DFT results

CuZnAl4 in No. 97 was studied in PET-MAD-S 1.6 (machine-learned potential), where its elastic constant C44 equals 32.75 GPa.

Within DFT-PBE, a 2D form of Bi3SbS6 (remark: doubtful) is found to have an ionization energy of 5.5 eV.